According to PBEsol, Cu (space group Fm-3m) (under a constant hydrostatic pressure of 8 GPa, in tension along [100], other stresses relaxed, stress and strain counted from the hydrostatic state) (remark: past the first instability in r2SCAN) has a tensile Cauchy stress σ at a strain of 10% of 12.9 GPa, a tensile Cauchy stress σ at a strain of 12.5% of 16.5 GPa, a tensile Cauchy stress σ at a strain of 15% of 20.1 GPa, a tensile Cauchy stress σ at a strain of 17.5% of 23.4 GPa, a tensile Cauchy stress σ at a strain of 20% of 26.4 GPa and a tensile Cauchy stress σ at a strain of 22.5% of 29.1 GPa.
At the r²SCAN+rVV10 level, the reaction Si-O + NH3 → Si-NH2 + H-O of one molecule with one Si-O bond in a-SiO2 (normal density, bond-switching model) (one 1.61 Å bond taken as typical, in a 146° Si–O–Si linkage with 4 O on the attacked Si and 2 Si on the leaving-group O, reactant state with the molecule nearby) (remark: the glass is a bond-switching model; other bonds change too) shows an internuclear distance r between the attacked silicon and the leaving oxygen of 1.61 angstrom, an internuclear distance r between the attacked silicon and the nitrogen of the attacking molecule of 3.53 angstrom, a distance d(N–H) between the molecule's N and the H being transferred of 1.01 angstrom and an O(leaving)–H(transferred) distance of 2.05 angstrom.
According to PBEsol at r²SCAN's lattice, a N interstitial defect in 4H-silicon carbide (space group P6_3mc) (4H polytype, -1 charge state, C1 symmetry) has a d(N–C) at the defect of 1.427 angstrom.
At the rev-vdW-DF2 level, stepped Ir(211) with one Ir atom at a depth of 4.6 Å replaced by Ti shows a Ti height above the topmost atoms of the clean surface of -4.59 angstrom, an off-site relaxation distance of titanium of 0.02 angstrom, a d_min(Ti–Ir) of 2.69 angstrom, a net Bader charge of Ti of 1.43 e and a largest shift in a host atom's position of 0.03 angstrom.
At the r²SCAN+rVV10//rev-vdW-DF2 level, BHCl* → BH* + Cl* on Ni(111) (remark: the same calculation in rev-vdW-DF2 missed its lab check; the saddle has no imaginary mode on a rigid slab) shows a transition-state energy relative to the adsorbed reactant of 0.40 eV.
According to r²SCAN+rVV10, the reaction GaCl(g) + H* → GaHCl* (insertion in a surface bond) at a surface Ga atom on GaN(0001) surface with hydrogen adatoms (0.75 ML H coverage, 1.05 nm² surface cell) has a Bader charge of reacting H (TS) of -0.33 e.
According to RPBE//rev-vdW-DF2, the reaction HBr* → Br* + H* on Si-terminated C54-TiSi2(111) precovered with 18.4 Si per nm² (1.36 nm² surface supercell) (remark: not checked against measurements; the surface itself rearranges; the layer rearranges into a lower form than its reference; an adsorbed state may be short-lived; the layer is metastable) has a ΔE of reaction with adsorbates at infinite separation of -1.82 eV.
At the ωB97M-V//ωB97X-D3(BJ) level, gas-phase SiH2(NH2)2 fragmentation yielding SiH2(NH2) and NH2 (remark: not checked against measurements) shows a bond dissociation energy D_0 of 4.60 eV.
According to r²SCAN+rVV10 on rescaled rev-vdW-DF2 geometries, Mo in place of one Si atom 4.2 Å below the Si-terminated TaSi2(10-12) surface (remark: the same calculation in rev-vdW-DF2 missed its lab check on pure metals) has a formation energy of substitutional Mo on the Si site (referenced to the elemental solids) of 2.23 eV.
According to rev-vdW-DF2, Ag(111) with adsorbed AlCl3 and no other surface species or termination layer (non-dissociative adsorption, θ = 0.87 nm⁻²) (remark: the same calculation in r2SCAN+rVV10 missed its lab check; counts from the monomer, though the vapour can be largely dimers) has an adsorption energy, negative when adsorption is favourable of -1.05 eV.
According to ωB97X-D3(BJ), gaseous Te(NMe2)(OH) (name: (dimethylamido)(hydroxo)tellurium) has a Te–N distance of 1.968 angstrom, a Te–O distance of 1.973 angstrom and a θ(N–Te–O) of 101 deg.
At the r²SCAN+rVV10 level, the reaction H2S(g) → SH* + H* (dissociative adsorption) at the two atoms of one dimer (bare Ge and bare Ge) on otherwise H-passivated Ge(001)-2×1 surface (surface cell area 2.56 nm²) shows a length of the newly formed S-Ge bond in the product of 2.25 angstrom and a length of the newly formed H-Ge bond in the product of 1.54 angstrom.
According to HSE06, a stack of HfO2 on GaAs(110) (interface 2, the lower (110) face of GaAs against HfO2) (remark: one small model of the interface; this method missed its lab check) has a valence band offset, E_VBM(GaAs) − E_VBM(a-HfO2) of 3.10 eV and an E_CBM(a-HfO2) − E_CBM(GaAs) of 1.21 eV.
At the HSE06 ΔSCF on r²SCAN geometries level, an O atom (neighbours Zn at 1.97 Å (which has 4 O), Zn at 1.97 Å (4 O), Zn at 2.05 Å (4 O), In at 2.20 Å (6 O)) in a-InGaZnO4 (cooling rate 270 K/ps) (melt-quench model no. 4, without defects) (remark: not checked against measurements; a learned potential made the glass) shows an O 1s chemical shift in binding energy, referenced to the average of all O sites in the defect-free film of -0.12 eV.
At the HSE06 level, As incorporated on the Al sublattice in α-aluminium oxide (charge -3, spin 1/2, about C1 symmetry, nucleus: O with 4 Al at 1.83 to 2.00 Å, 2.89 Å from the atom with the most spin) (remark: this charge is never the stable one) shows a PAW-sphere p spin population of the atom of 0.027 electrons.
At the r²SCAN+rVV10 level, a top Ga atom (originally bonded to 3 F and 2 O) carrying 2 NH3 on fluorinated β-Ga2O3(010), with 11.6 F per nm² (1.37 nm² cell) (remark: a state may be metastable; the surface is metastable, as it has a lower form) shows a Bader charge on Ga of 2.00 e, an overall QTAIM (Bader) charge of the ligands of 0.31 e, a Ga atom outward displacement of 0.30 angstrom, a minimum Ga-surface bond length of 1.88 angstrom and a residual coordination number of the Ga atom to the surface of 4.